Computed values

Task: estimate the PBEsol result for a neutral Mo-on-Nb antisite in NbMoAl10 (R-3) (48-atom cell, from the pure elements) (remark: doubtful: it includes the strain energy of another functional's geometry).
Answer: defect formation energy 0.19 eV

Task: estimate the PBEsol result for neutral Sb on the Cu site in tetragonal CuPdLa$_{2}$Sb$_{4}$ (P$\bar{4}$m2, tetragonal) (32-site supercell, all Δμ = 0 relative to the elemental phases).
Answer: defect formation energy 0.80 eV